Calculated properties

AlP(110) (F$\bar{4}$3m) covered by GaN(110) (F$\bar{4}$3m) by r2SCAN+rVV10 → work of separation (WoS) 2.01 J/m², smallest cross-interface atomic separation 1.77 Å, interfacial dipole -0.321 eV
In0.1875Al0.3125Ga0.5Sb/In0.9375Ga0.0625As0.875Sb0.125 on Al0.875Ga0.125Sb(001) by HSE06 + SOC → conduction-band edge of In$_{0.9375}$Ga$_{0.0625}$As$_{0.875}$Sb$_{0.125}$ above that of In$_{0.1875}$Al$_{0.3125}$Ga$_{0.5}$Sb -1.13 eV, valence-band edge of In$_{0.1875}$Al$_{0.3125}$Ga$_{0.5}$Sb above that of In$_{0.9375}$Ga$_{0.0625}$As$_{0.875}$Sb$_{0.125}$ 0.330 eV, theoretical E$_{g}$(In$_{0.1875}$Al$_{0.3125}$Ga$_{0.5}$Sb) 0.880 eV, theoretical E$_{g}$(In$_{0.9375}$Ga$_{0.0625}$As$_{0.875}$Sb$_{0.125}$) 0.0807 eV
Si$_{2}$N$_{2}$O(110) (Cmc2$_{1}$) covered by InNbO$_{4}$(010) (P2/c) by r2SCAN+rVV10 with HSE06 band edges → valence-band edge of InNbO$_{4}$ above that of Si$_{2}$N$_{2}$O -1.68 eV, conduction-band edge of InNbO$_{4}$ above that of Si$_{2}$N$_{2}$O -3.46 eV
P4/mmm TiAl(001) on P63/mmc SrCuAs(10-10) by r2SCAN+rVV10 with HSE06 band edges (remark: this method failed a lab check: a barrier's change between two metals on one substrate) → Schottky barrier Φ$_{n}$ 0.642 eV, Schottky barrier Φ$_{p}$ -0.118 eV
Ba$_{2}$Ir$_{3}$O$_{9}$ [No. 197] by r2SCAN meta-GGA → mean atomic volume 15.1 Å³/atom
GaAs$_{0.6875}$Sb$_{0.3125}$/AlAs$_{0.375}$Sb$_{0.625}$ heterojunction on a (001) In$_{0.9375}$Al$_{0.0625}$P substrate by HSE06 + SOC → conduction-band edge of AlAs$_{0.375}$Sb$_{0.625}$ above that of GaAs$_{0.6875}$Sb$_{0.3125}$ 0.478 eV, valence-band edge of GaAs$_{0.6875}$Sb$_{0.3125}$ above that of AlAs$_{0.375}$Sb$_{0.625}$ 0.207 eV, theoretical E$_{g}$(GaAs$_{0.6875}$Sb$_{0.3125}$) 0.684 eV, theoretical E$_{g}$(AlAs$_{0.375}$Sb$_{0.625}$) 1.37 eV
P6/mmm TiB2(10-12) on Pbca PdSe2(001) by r2SCAN+rVV10 → smallest cross-interface atomic separation 1.99 Å, interfacial dipole -1.50 eV
wolframite-type scandium orthotantalate by r2SCAN+rVV10 → r2SCAN+rVV10 work of adhesion W$_{ad}$ with Ag(001) 0.68 J/m², interface energy with Ag(001) (r2SCAN+rVV10) 1.84 J/m², r2SCAN+rVV10 wetting ratio with Ag(001) 0.27
C2/c Bi2Ti4O11(100) on I4/mcm Ba3SiO5(001) by r2SCAN+rVV10 with HSE06 band edges → valence-band edge of Bi$_{2}$Ti$_{4}$O$_{11}$ above that of Ba$_{3}$SiO$_{5}$ -1.25 eV, conduction-band edge of Bi$_{2}$Ti$_{4}$O$_{11}$ above that of Ba$_{3}$SiO$_{5}$ -2.63 eV
BeS(100) (F$\bar{4}$3m) covered by Ti$_{2}$AlC(0001) (P6$_{3}$/mmc) by r2SCAN+rVV10 → smallest cross-interface atomic separation 2.29 Å, interfacial dipole -1.16 eV
L12 scandium trialuminide by r2SCAN meta-GGA → mean atomic volume 17.1 Å³/atom
CoF$_{2}$(100) (P4$_{2}$/mnm) covered by NbN(10$\bar{1}$1) (P$\bar{6}$m2), lattice match 3 by r2SCAN+rVV10 → smallest cross-interface atomic separation 2.05 Å, interfacial dipole -0.938 eV
In$_{2}$Si$_{2}$O$_{7}$ (indium pyrosilicate) [No. 14] by DD-RSH-CAM with spin-orbit coupling → theoretical DD-RSH-CAM minimum direct gap minus fundamental gap 0.19 eV
BaAgP(0001) (P6$_{3}$/mmc) covered by MnTiO$_{3}$(0001) (R$\bar{3}$) by r2SCAN+rVV10 with HSE06 band edges → valence-band edge of MnTiO$_{3}$ above that of BaAgP -2.73 eV, conduction-band edge of MnTiO$_{3}$ above that of BaAgP -0.105 eV
NdOBr(001) (P4/nmm) covered by NaCl(100) (Fm$\bar{3}$m) by r2SCAN+rVV10 → work of separation (WoS) 0.332 J/m², smallest cross-interface atomic separation 2.91 Å, interfacial dipole -0.342 eV
Pm-3m YbPd(110) on F-43m InAs(110) by r2SCAN+rVV10 with HSE06 band edges (remark: this method failed a lab check: a barrier's change between two metals on one substrate) → Schottky barrier Φ$_{n}$ -0.411 eV, Schottky barrier Φ$_{p}$ 0.702 eV
TiN(100) (Fm$\bar{3}$m) covered by NdSe(100) (Fm$\bar{3}$m) by r2SCAN+rVV10 → work of separation (WoS) 1.25 J/m², smallest cross-interface atomic separation 2.56 Å, Φ(NdSe) − Φ(TiN) -0.185 eV
TiSi$_{2}$(010) (Cmcm) on a SrCaSn(100) (Pnma) substrate by r2SCAN+rVV10 with HSE06 band edges (remark: this method failed a lab check: a barrier's change between two metals on one substrate) → Schottky barrier Φ$_{n}$ 0.368 eV, Schottky barrier Φ$_{p}$ 0.251 eV
FeAs$_{2}$(010) (Pnnm) covered by Mg(0001) (P6$_{3}$/mmc) by r2SCAN+rVV10 → smallest cross-interface atomic separation 2.56 Å, interfacial dipole -1.13 eV
BaTiO$_{3}$(100) (Amm2) covered by PbTiO$_{3}$(100) (P4mm) by r2SCAN+rVV10 → work of separation (WoS) 2.62 J/m², smallest cross-interface atomic separation 1.99 Å, interfacial dipole 3.08 eV
CdP$_{2}$(100) (Pna2$_{1}$) covered by AlInAs$_{2}$(100) (P$\bar{4}$m2) [zincblende (110)] by r2SCAN+rVV10 → work of separation (WoS) 0.512 J/m², smallest cross-interface atomic separation 2.42 Å, interfacial dipole 0.420 eV
Pnma BaCO3(001) on P63/mmc MoTe2(0001) by r2SCAN+rVV10 → work of separation (WoS) 0.257 J/m², smallest cross-interface atomic separation 3.44 Å, interfacial dipole -0.436 eV
AuSn(10$\bar{1}$1) (P6$_{3}$/mmc) on a KPrTe$_{2}$(10$\bar{1}$4) (R$\bar{3}$m) substrate by r2SCAN+rVV10 with HSE06 band edges (remark: this method failed a lab check: a barrier's change between two metals on one substrate; 4f levels left out) → Schottky barrier Φ$_{n}$ 0.578 eV, Schottky barrier Φ$_{p}$ 1.02 eV
P63/mmc Ti2AlN(0001) on P63/mmc VP(10-10) by r2SCAN+rVV10 → work of separation (WoS) 3.90 J/m², smallest cross-interface atomic separation 2.27 Å, Φ(Ti$_{2}$AlN) − Φ(VP) 0.0205 eV